DFT results

compound  symmetry  system  functional  substitutional energy [eV]
monoclinic HgZn2Se3  Cc, No. 9  As atom occupying a Se lattice site (AsSe) (site 2 of 3), site fraction 1/18  DFT (PBEsol)  1.67